Formula & Case & Functional & Maximum retarding force on the recoiling AlF fragment [eV/Å] & Increase in AlF height at maximum force F_max [Å] & Polar angle of the AlF flight direction upon escape from the surface [degrees] & Parallel kinetic energy E∥ of AlF on clearing the surface [eV] & KE_rot + KE_vib of AlF as it clears the surface [eV] & Kinetic energy Ek of the slab as the AlF comes free of the surface [eV] \\
\hline
F/Al(111) at a coverage of 3.6 atoms/nm² & recoil ejection of AlF from the surface, outward-normal kick to the whole AlF group incl. shared ligands, 8 Al-Al and 1 F-Al bonds to the surface, Al 3.72 Å below the highest atom, 0.83 nm² cell, 0 K, single trajectory at 4.942 eV recoil & r2SCAN molecular dynamics & 2.67 & 1.01 & 11 & 0.01 & 0.52 & 0.70 \\